DFT results

Au₄In₂SnSb (#69) was studied in r2SCAN, where its real part of the relative permittivity at 633 nm equals -28 and its imaginary part of the dielectric function at 633 nm equals 27.

V₃Cr₂ (#139) was studied in r2SCAN, where its real part of the relative permittivity at 633 nm equals 7.3 and its imaginary part of the dielectric function at 633 nm equals 30.

Within r2SCAN, BaAu₂Zn₃ (#191) is found to have a real part of the relative permittivity at 633 nm of -15 and an imaginary part of the dielectric function at 633 nm of 12.

Within r²SCAN+rVV10, SnBi (#12) is found to have a real part of the relative permittivity at 633 nm of -33 and an imaginary part of the dielectric function at 633 nm of 17.